HSE run on RaSiF6 (space group R-3m) finished: net magnetic moment μ = 0.00 Bohr magnetons per atom
r²SCAN run on Co3V3S8 (space group No. 166) finished: net magnetic moment μ = 0.00 Bohr magnetons per atom
r²SCAN+rVV10 run on Na2SrTa2O7 (space group I4/mmm) finished: net magnetic moment μ = 0.00 Bohr magnetons per atom
r²SCAN+rVV10 run on Bi2MoO5Br2 (space group No. 38) finished: net magnetic moment μ = 0.00 Bohr magnetons per atom